[r²SCAN] Rh4Sc5La [P4/mmm]: plasma frequency = 3.81 eV, rms Fermi velocity = 4.71 ×10⁵ m/s, resistivity times mean free path = 16.9 ×10⁻¹⁶ Ω m², lowest plasma frequency = 1.60 eV, highest plasma frequency = 4.52 eV, resistivity times mean free path along best axis = 12.2 ×10⁻¹⁶ Ω m²
[r²SCAN] Sr2YMg9 [R-3m]: plasma frequency = 4.14 eV, rms Fermi velocity = 5.52 ×10⁵ m/s, resistivity times mean free path = 16.8 ×10⁻¹⁶ Ω m², lowest plasma frequency = 4.02 eV, highest plasma frequency = 4.37 eV, resistivity times mean free path along best axis = 14.7 ×10⁻¹⁶ Ω m²
[r²SCAN] PtZnSr2O6 [P21/c]: plasma frequency = 1.28 eV, rms Fermi velocity = 1.46 ×10⁵ m/s, resistivity times mean free path = 48.3 ×10⁻¹⁶ Ω m², lowest plasma frequency = 1.20 eV, highest plasma frequency = 1.37 eV, resistivity times mean free path along best axis = 43.0 ×10⁻¹⁶ Ω m²
[r²SCAN] Au8In2Sb [P-1]: plasma frequency = 5.50 eV, rms Fermi velocity = 8.99 ×10⁵ m/s, resistivity times mean free path = 15.3 ×10⁻¹⁶ Ω m², lowest plasma frequency = 4.62 eV, highest plasma frequency = 6.27 eV, resistivity times mean free path along best axis = 11.9 ×10⁻¹⁶ Ω m²